PBE+D3 gives natrite (disodium carbonate) (under uniaxial strain of +1% in the [001] direction) a total energy per atom referenced to zero strain of 0.180 meV per atom and an axial stress under uniaxial loading (tensile positive) of 0.488 GPa. LDA (VWN) gives AsScSe2Te2 [P-6m2, no. 187] (remark: doubtful) a density of states within about 0.2 eV of the Fermi energy of 0.698 states/eV per atom.